Calculated properties

compound; system; functional; remark; result
*MoO2I2 → *MoOI2 + *O on CO*-precovered Mo(321), 7.2 CO* nm⁻²; 1.11 nm² of surface per periodic cell; harmonic transition-state theory on RPBE//rev-vdW-DF2; "the saddle has no imaginary mode on a rigid slab; the surface itself rearranges; the layer rearranges into a higher form than its reference, and a lower one may exist; may be too fast, as any rise to the separated fragments isn't counted"; log10 of the unblocked reaction probability per gas-surface encounter at 300 °C (no blocking by the layer) 0.0
reaction Ir(EtCp)(CO)2* → Ir(CO)2* + (EtCp)* on Ir(111) precovered with 1.9 (EtCp) per nm²; 1.61 nm² of surface per periodic cell; harmonic transition-state theory on r²SCAN+rVV10//rev-vdW-DF2; "the same calculation in rev-vdW-DF2 missed its lab check on clean surfaces' barriers; the barrier may be too high, as the path starts above the reactants' lowest state; may be too fast, as any rise to the separated fragments isn't counted"; log10 of the unblocked reaction probability per gas-surface encounter at 300 °C (no blocking by the layer) 0.0
reaction Co(tmeda)Cl2* → Co(CH3N(CH2)CH2CH2N(CH3)CH3)Cl2* + H* on Si-terminated CoSi2(111) precovered with 2.7 N(CH3)2 per nm²; 1.49 nm² cell, tmeda: tetramethylethylenediamine; harmonic transition-state theory on rev-vdW-DF2; "this method missed its lab check on clean surfaces' barriers; may be too fast, as any rise to the separated fragments isn't counted; further bonds break past the saddle"; log10 of the unblocked reaction probability per gas-surface encounter at 300 °C (no blocking by the layer) -7.8
reaction Ru(CH3)Cp(CO)2* → Ru(cyclo[CCHCHCHCH])(CH3)(CO)2* + H* on Ru(0001) precovered with 10.1 O per nm²; 1.59 nm² of surface per periodic cell; harmonic transition-state theory on optB88-vdW//rev-vdW-DF2; "the same calculation in rev-vdW-DF2 missed its lab check on clean surfaces' barriers; any barrier to entering the layer is left out; may be too fast, as any rise to the separated fragments isn't counted"; log10 of the unblocked reaction probability per gas-surface encounter at 300 °C (no blocking by the layer) -4.0
the reaction HN(CH3)2* → N(CH3)2* + H* on Al-terminated γ-TiAl(110) precovered with 8.8 C per nm²; 1.37 nm² cell; harmonic transition-state theory on r²SCAN+rVV10//rev-vdW-DF2; "the same calculation in rev-vdW-DF2 missed its lab check on clean surfaces' barriers; the layer has a lower arrangement that the search missed; the surface itself rearranges; counts from the reactant's rearranged layer; may include a further rebuilding of the surface; the layer is metastable; any barrier to entering the layer is left out; the slab's lower magnetic state isn't used"; log10 of the unblocked reaction probability per gas-surface encounter at 300 °C (no blocking by the layer) 0.0
reaction Sc(Me-amd)Cp2* → Sc(Me-amd)(Cp)* + (Cp)* on Al/Sc-terminated Al3Sc(111) precovered with 3.4 C2H5 per nm²; 2.03 nm² cell, Me-amd: N,N'-dimethylacetamidinate; harmonic transition-state theory on optB88-vdW//rev-vdW-DF2; "the same calculation in rev-vdW-DF2 missed its lab check on clean surfaces' barriers; any barrier to entering the layer is left out; may be too fast, as any rise to the separated fragments isn't counted"; log10 of the unblocked reaction probability per gas-surface encounter at 300 °C (no blocking by the layer) -8.6
SiH2Cl2* ⟶ SiHCl2* + H* on a 19.1 nm⁻² Ir-precovered, Si-terminated IrSi(011) surface (b < a < c); 1.57 nm² of surface per periodic cell; harmonic transition-state theory on optB88-vdW//rev-vdW-DF2; "the same calculation in rev-vdW-DF2 missed its lab check on clean surfaces' barriers; the saddle is mainly another motion than the bond's breaking"; log10 of the reactive sticking coefficient at 300 °C 0.0
reaction Ru(CO)4* → Ru(CO)3* + CO* on Ru/Si-terminated CsCl-type RuSi(110) precovered with 10.3 H per nm²; 0.97 nm² of surface per periodic cell; harmonic transition-state theory on r²SCAN+rVV10//rev-vdW-DF2; "the same calculation in rev-vdW-DF2 missed its lab check on clean surfaces' barriers; the layer rearranges into a higher form than its reference, and a lower one may exist; only an estimate, as no saddle converged; may be too fast, as any rise to the separated fragments isn't counted"; log10 of the unblocked reaction probability per gas-surface encounter at 300 °C (no blocking by the layer) 0.0
elementary step SiHCl3* → SiCl3* + H* on the Si termination of NbSi2(10-12) at 9.1 nm⁻² Cl precoverage; 1.53 nm² of surface per periodic cell; harmonic transition-state theory on r²SCAN+rVV10//rev-vdW-DF2; "the same calculation in rev-vdW-DF2 missed its lab check on clean surfaces' barriers; the layer has a lower arrangement that the search missed; the surface itself rearranges; counts from the reactant's rearranged layer; the top may be too high, as its layer is in a higher form than the reactant's; the search may have missed a lower arrangement of the layer; may include a further rebuilding of the surface; may be too fast, as any rise to the separated fragments isn't counted"; log10 of the unblocked reaction probability per gas-surface encounter at 300 °C (no blocking by the layer) -16.8
scission of Si3H8* into SiH3SiH2* and SiH3* on Si-terminated WSi2 (112) in its tetragonal form, precovered with 9.6 CO per nm²; 1.24 nm² of surface per periodic cell; harmonic transition-state theory on r²SCAN+rVV10//rev-vdW-DF2; "the same calculation in rev-vdW-DF2 missed its lab check on clean surfaces' barriers; the layer has a lower arrangement that the search missed; the surface itself rearranges; counts from the reactant's rearranged layer; the search may have missed a lower arrangement of the layer; may include a further rebuilding of the surface; the layer is metastable; a lower path may have been missed; no saddle, and the path may rise further"; log10 of the unblocked reaction probability per gas-surface encounter at 300 °C (no blocking by the layer) -25.2
Al(CH3)3* → Al(CH3)2* + CH3* on Al-terminated Al3Ti(110) with 3.6 CH3CH(CH3)O nm⁻² preadsorbed; 1.4 nm² of surface per periodic cell; harmonic transition-state theory on optB88-vdW//rev-vdW-DF2; "the same calculation in rev-vdW-DF2 missed its lab check on clean surfaces' barriers; the saddle has no imaginary mode on a rigid slab; the layer rearranges into a higher form than its reference, and a lower one may exist"; log10 of the unblocked reaction probability per gas-surface encounter at 300 °C (no blocking by the layer) -7.9
*N2H4 → *NH2NH + *H on CO*-precovered Rh(111), 9.9 CO* nm⁻²; 1.01 nm² of surface per periodic cell; harmonic transition-state theory on r²SCAN+rVV10//rev-vdW-DF2; "the same calculation in rev-vdW-DF2 missed its lab check on clean surfaces' barriers; any barrier to entering the layer is left out; the slab's lower magnetic state isn't used"; log10 of the unblocked reaction probability per gas-surface encounter at 300 °C (no blocking by the layer) 0.0